DFT results

Co₄Sn₃Ge₃Te₆ (R-3, no. 148), temperature: 300, bands: hse06, carriers: electrons, doping: 19; AMSET without the carriers' screening of phonons (r2SCAN's bands fitted to HSE06's, with spin-orbit coupling); Seebeck coefficient with 10¹⁹ electrons per cm³ at 300 K by AMSET -471 μV/K; peak power factor with electrons at 300 K by AMSET 39.4 μW/(cm K²); peak power factor with electrons at 300 K by AMSET along the best axis 47.7 μW/(cm K²); ratio of the best axis's peak power factor with electrons at 300 K by AMSET to the worst axis's at that doping 1.4; peak figure of merit with electrons at 300 K for an assumed lattice 0.81
MgAs₂Te₂Se₂ (R-3m, no. 166), temperature: 300, bands: hse06, carriers: electrons, doping: 19; AMSET without the carriers' screening of phonons (r2SCAN's bands fitted to HSE06's, with spin-orbit coupling); Seebeck coefficient with 10¹⁹ electrons per cm³ at 300 K by AMSET -276 μV/K; peak power factor with electrons at 300 K by AMSET 45.9 μW/(cm K²); peak power factor with electrons at 300 K by AMSET along the best axis 46.4 μW/(cm K²); ratio of the best axis's peak power factor with electrons at 300 K by AMSET to the worst axis's at that doping 1.0; peak figure of merit with electrons at 300 K for an assumed lattice 0.55
sulvanite-type Cu₃VTe₄, temperature: 300, bands: hse06, carriers: electrons, doping: 19; AMSET without the carriers' screening of phonons (r2SCAN's bands fitted to HSE06's, with spin-orbit coupling); Seebeck coefficient with 10¹⁹ electrons per cm³ at 300 K by AMSET -429 μV/K; peak power factor with electrons at 300 K by AMSET 34.7 μW/(cm K²); peak power factor with electrons at 300 K by AMSET along the best axis 34.7 μW/(cm K²); ratio of the best axis's peak power factor with electrons at 300 K by AMSET to the worst axis's at that doping 1.0; peak figure of merit with electrons at 300 K for an assumed lattice 0.71
rock salt SrPo, temperature: 300, bands: hse06, carriers: electrons, doping: 19; AMSET without the carriers' screening of phonons (r2SCAN's bands fitted to HSE06's, with spin-orbit coupling); Seebeck coefficient with 10¹⁹ electrons per cm³ at 300 K by AMSET -276 μV/K; peak power factor with electrons at 300 K by AMSET 7.3 μW/(cm K²); peak power factor with electrons at 300 K by AMSET along the best axis 7.3 μW/(cm K²); ratio of the best axis's peak power factor with electrons at 300 K by AMSET to the worst axis's at that doping 1.0; peak figure of merit with electrons at 300 K for an assumed lattice 0.18
Ag₂HgSiTe₄ (I-4, no. 82), temperature: 300, bands: hse06, carriers: electrons, doping: 19; AMSET without the carriers' screening of phonons (r2SCAN's bands fitted to HSE06's, with spin-orbit coupling); Seebeck coefficient with 10¹⁹ electrons per cm³ at 300 K by AMSET -70 μV/K; peak power factor with electrons at 300 K by AMSET 3.4 μW/(cm K²); peak power factor with electrons at 300 K by AMSET along the best axis 3.5 μW/(cm K²); ratio of the best axis's peak power factor with electrons at 300 K by AMSET to the worst axis's at that doping 1.1; peak figure of merit with electrons at 300 K for an assumed lattice 0.09
Li3Zr4Ni4In3Pb (R3m), temperature: 300, bands: hse06, carriers: electrons, doping: 19; AMSET without the carriers' screening of phonons (r2SCAN's bands fitted to HSE06's, with spin-orbit coupling); Seebeck coefficient with 10¹⁹ electrons per cm³ at 300 K by AMSET -385 μV/K; peak power factor with electrons at 300 K by AMSET 43.4 μW/(cm K²); peak power factor with electrons at 300 K by AMSET along the best axis 55.2 μW/(cm K²); ratio of the best axis's peak power factor with electrons at 300 K by AMSET to the worst axis's at that doping 2.9; peak figure of merit with electrons at 300 K for an assumed lattice 0.83
MgB4 (Pnma), temperature: 300, bands: hse06, carriers: electrons, doping: 19; AMSET (r2SCAN's bands fitted to HSE06's, without spin-orbit coupling); Seebeck coefficient with 10¹⁹ electrons per cm³ at 300 K by AMSET -351 μV/K; peak power factor with electrons at 300 K by AMSET 55.8 μW/(cm K²); peak power factor with electrons at 300 K by AMSET along the best axis 115.4 μW/(cm K²); ratio of the best axis's peak power factor with electrons at 300 K by AMSET to the worst axis's at that doping 13.5; peak figure of merit with electrons at 300 K for an assumed lattice 0.88
AgHg2AlTe4 (Pc), temperature: 300, bands: hse06, carriers: electrons, doping: 19; AMSET without the carriers' screening of phonons (r2SCAN's bands fitted to HSE06's, with spin-orbit coupling); Seebeck coefficient with 10¹⁹ electrons per cm³ at 300 K by AMSET -63 μV/K; peak power factor with electrons at 300 K by AMSET 2.9 μW/(cm K²); peak power factor with electrons at 300 K by AMSET along the best axis 3.1 μW/(cm K²); ratio of the best axis's peak power factor with electrons at 300 K by AMSET to the worst axis's at that doping 1.2; peak figure of merit with electrons at 300 K for an assumed lattice 0.08